Task: estimate the PBEsol result for the band of the C-H stretch of CH3 bonded to N (one mode per cell) at the reacting site after the step Hf-O-H* + SiH(NMe2)3 → Hf-O-SiH(NMe2)2* + HNMe2 (earlier: HfCl4 binds at O-H and loses Cl as HCl, then H2O replaces the grafted group's Cl with OH, releasing HCl (three times)) on low-cristobalite SiO2(101) (single-silanol coverage: 4.9 nm⁻²) (cell area 1.6 nm²) (remark: not checked against measurements; the product may have lower forms).
Answer: IR intensity per cell with the field normal to the surface 1.1 km/mol

Task: estimate the HSE06 on r2SCAN geometries result for an O atom (bonded to 3 Ga; 3.86 Å from the defect) at interstitial H (charge -1; as a hydroxyl; nearest metals Ga at 2.3 Å, Ga at 2.3 Å, Ga at 2.4 Å, Ga at 2.5 Å and Ga at 2.9 Å) in Ga2O3 in the amorphous state (remark: such values missed their lab check; a learned potential made the glass; metals trap two of the electrons; includes a lasting rearrangement of the glass).
Answer: ¹⁷O quadrupolar coupling constant C_Q 4.76 MHz

Task: estimate the r2SCAN+rVV10 with PBEsol's Born charges and ε∞ result for V/N co-substituted rutile TiO2 (1 Ti-site V and 1 O-site N per 16 f.u.) (most stable configuration found, fully relaxed cell, monoclinic Cm, parent rutile axes with a ≤ b, monodomain, constant strain, T = 0 K) (remark: this method missed its lab check; the cell is polar, so this may be a frozen ferroelectric's response; undoped rutile TiO2 comes out much too soft).
Answer: differential permittivity along c averaged over fields from −1 to +1 MV/cm 249, field-induced polarization at 1 MV/cm along c (stiffer field polarity) 18.51 μC cm⁻², U_stored (1 MV/cm, E ∥ c, stiffer polarity) 8.08 J/cm³, field-induced polarisation along c at 1 MV/cm, softer sense 25.40 μC cm⁻² and energy storage density at 1 MV/cm in the softer direction along the c axis 11.27 J/cm³

Q: What does rev-vdW-DF2//r2SCAN+rVV10 give for a neutral Se atom on Ge's site in Ge(001)-(2×1):Cl (1.28 nm² surface cell) (remark: r2SCAN+rVV10 missed its lab check; includes a rearrangement of the surface)?
A: The ΔE(9→3) under a dimer row, negative when favorable is -0.73 eV.

Q: What does ωB97M-V/C-PCM//B3LYP-D4 give for the Si(OH)3-NH2 + HF reaction in water (Si–N bond breaking, silicon nitride cluster model) (2 additional explicit water molecules, 1 M etchant, associative mechanism) (remark: this method missed its lab check; ωB97M-V's Si-N barriers are far below those from measured etch rates)?
A: The ΔG‡(25 °C, largest rise from reactants or any earlier minimum) is 23.1 kJ mol⁻¹ and the log10 of the reaction rate per bond in 1/s from the Eyring equation at 25 °C with 1 M etchant is 8.7.

Task: estimate the ωB97M-V//ωB97X-D3(BJ) result for the gas-phase dissociation PdH(hfac) → PdH + hfac (hfac: hexafluoroacetylacetonato) (remark: not checked against measurements).
Answer: bond strength (BDE, 0 K) 2.71 eV

Task: estimate the PBEsol result for the aluminum arsenide AlAs (space group F-43m) ((111)[11-2] shear at a constant hydrostatic pressure of 4 GPa, other stress components relaxed, stress and strain relative to the hydrostatic state).
Answer: shear stress based on instantaneous area at a shear strain γ of 21% 3.78 GPa, shear stress based on instantaneous area at a shear strain γ of 24.5% 3.96 GPa, shear stress based on instantaneous area at a shear strain γ of 28% 3.97 GPa and shear stress based on instantaneous area at a shear strain γ of 31.5% 3.88 GPa

Q: What does r2SCAN+rVV10 give for a loss peak (mostly the symmetric stretch of H bonded to Mo and Si) in the infrared difference spectrum (after less before, reacting groups only, field normal to the surface, 20 cm-1 line width) of the step SiH2* → SiH* + H* (earlier: SiH4 dissociates at its bond to H, then the fragment gives H to the face) on adsorbate-free Mo(110) (cell area 1.1 nm²) (remark: such values missed their lab check in r2SCAN+rVV10; the product may have lower forms)?
A: The harmonic vibrational frequency is 1568 cm^-1.

Task: estimate the HISS result for germanium at the lanthanum position in hexagonal La2O3 (spin magnetic moments of 1 and 0 μB in charge states 0 and -1, respectively, metastable in charge state -1) (remark: one charge is never the lowest (negative U); such values missed their lab check).
Answer: Franck–Condon relaxation energy in charge state 0 after a vertical transition from charge state -1 1.86 eV and Franck–Condon relaxation energy in charge state -1 after a vertical transition from charge state 0 1.95 eV

Task: estimate the DD-PBE0 on HSE06 geometries result for Si on Al's site next to Zn on Al's site in wurtzite AlN (space group P63mc) (charge +1, spin 1/2, about C1 symmetry, nucleus: Al with 4 N at 1.87 to 1.90 Å, 1.9 Å from the atom with the most spin) (remark: the isotropic part lacks core polarization).
Answer: ²⁷Al isotropic hyperfine coupling constant -23.4 MHz and ²⁷Al anisotropic hyperfine constant b (A∥ = a + 2b) 0.99 MHz

Task: estimate the r2SCAN+rVV10 result for charge-compensated Ca-doped tetragonal ZrO2 (P42/nmc) with Ca on 6.25% of cation sites and vacancies on 3.12% of O sites (in-plane lattice fixed to the polar phase's (001) plane at +2% biaxial strain, most stable orientation of this phase, one Zr30Ca2O62 special quasirandom structure) (remark: the tetragonal cell is distorted, and is tetragonal only on average).
Answer: mean q_B(Ca) 1.60 e, mean q_B(Zr) 2.69 e and mean q_B(O) -1.35 e

Task: estimate the DD-r2SCAN result for yttrium at the germanium position in argutite (GeO2) (spin-polarized, total moment 2 μB at charge state +1 and 1 μB at charge state 0) (remark: from an extrapolated curve; such barriers missed their lab check, and real ones can be far lower).
Answer: E_b,n (classical, CC diagram, q = +1 before capture) 1.20 eV, Marcus electron-capture barrier, q = +1 1.45 eV, hole capture barrier E_b (classical, CCD, initial charge state q = 0) 0.05 eV and nonradiative hole capture barrier in the Marcus approximation, charge state 0 before capture 0.06 eV